DFT-r2SCAN predicts that tetragonal YbZr2H7 (space group I4mm) has an average interband ε₂ between 800 and 2500 nm of 27.

r2SCAN shifted to the HSE06 gap gives monoclinic Ba3As2P4O16 (space group C2/c) a direct optical absorption onset E_onset at 1 μm⁻¹ of 6.19 eV, a theoretical excess of the optical onset over the energy gap of 0.02 eV, a direct optical absorption onset E_onset at 10 μm⁻¹ of 6.48 eV, a direct optical absorption coefficient α at λ = 589 nm of 0.00 per μm and a theoretical maximum power conversion efficiency of a 0.5 μm thick solar cell from direct absorption of 0.0 %.

r2SCAN+U predicts that orthorhombic K2CrF5 (space group Pnma) has a mean atomic volume of 14.7 A^3/atom.

DFT-r2SCAN gives monoclinic Ti4SnBi (space group C2/m) a titanium 3d density of states at the Fermi energy per eV per titanium atom of 0.83, a tin 5s density of states at the Fermi energy per eV per tin atom of 0.008, a tin 5p density of states at the Fermi energy per eV per tin atom of 0.13, a bismuth 6s density of states at the Fermi energy per eV per bismuth atom of 0.008 and a bismuth 6p density of states at the Fermi energy per eV per bismuth atom of 0.071.

DFT-r2SCAN gives tetragonal ordered Sr0.2Ca0.8Pd (space group P4/mmm) a modulus of elasticity in shear of 22.8 GPa, an elastic modulus of 60.6 GPa, a Poisson ratio of 0.33, a D_calc of 5.82 g/cm3, a bulk modulus of elasticity of 58.3 GPa and a universal anisotropy index A^U of 0.08.

r2SCAN+U predicts that monoclinic Fe3Ge2O8 (space group P21/c) has a B/G ratio of 2.06, a longitudinal acoustic velocity of 6.80 km/s, a v_t of 3.69 km/s, an average elastic wave velocity v_m of 4.12 km/s, a Debye temperature T_D of 549 K and a minimum lattice contribution to the thermal conductivity of 1.6 W/(m K).

DFT-r2SCAN gives orthorhombic Mg14NbSn (space group Amm2) a density of states at the Fermi level of 0.39 per eV per atom.

DFT-r2SCAN gives orthorhombic LaHfNi2Al4 (space group Amm2) a per-atom electron population of the occupied La(5d) states of 2.6, a mean energy of the filled lanthanum 5d states measured from the Fermi level of -2.52 eV, a per-atom electron population of the occupied La(4f) states of 0.2, a mean energy of the filled lanthanum 4f states measured from the Fermi level of -1.80 eV, a per-atom electron population of the occupied Hf(5d) states of 3.0 and a mean energy of the filled hafnium 5d states measured from the Fermi level of -2.14 eV.

r2SCAN+rVV10 gives monoclinic B4H10 (space group P21/c) a conduction-band effective mass along b of 1.2 m_0, an effective electron mass at 23° to the a* axis of 1.4 m_0 and a m_e* (3° from [10−1]) of 1.4 m_0.

DFT-r2SCAN gives YIr2Ge4 (space group Pnma) a NN Ir–Ge separation of 2.51 Å and a NN Y–Ge separation of 2.92 Å.

DFT-r2SCAN predicts that Cr2Pt8P (space group P4/mmm) has an interband contribution to ε_2 at 3 eV of 16 and an interband contribution to ε_2 at 5 eV of 7.3.

DFT-r2SCAN predicts that orthorhombic ErPtGe (space group Pnma) has a per-atom electron population of the occupied Er(5d) states of 2.1, a mean energy of the filled erbium 5d states measured from the Fermi level of -3.04 eV, a per-atom electron population of the occupied Pt(5d) states of 8.9, a mean energy of the filled platinum 5d states measured from the Fermi level of -3.87 eV, a per-atom electron population of the occupied Ge(4s) states of 1.4 and a mean energy of the filled germanium 4s states measured from the Fermi level of -9.26 eV.